* Si(001)-2x1 with a chemisorbed H layer, band of the wag of SiH2 bonded to two Si (one mode per cell) at the reacting site before the step H* + H* → H2(g) (with one atom from each of two neighbouring top atoms that aren't dimerised (SiH-H and GeH-H); each site atom also has an outer H), A_cell = 2.4 nm²: DFT (PBEsol) harmonic wavenumber 617 cm-1
* (101)-oriented alpha-cristobalite SiO₂ with 4.9 Q3 Si-OH surface sites per nm², band of the symmetric C-H stretch of CH3 bonded to Si (2 modes per cell) at the reacting site after the step O-H* + SiMe3Cl → O-SiMe2Cl* + CH4, A_cell = 1.6 nm²: rev-vdW-DF2 (remark: such values missed their lab check in r2SCAN+rVV10; the product may have lower forms) harmonic wavenumber (intensity-weighted mean) 2935 cm-1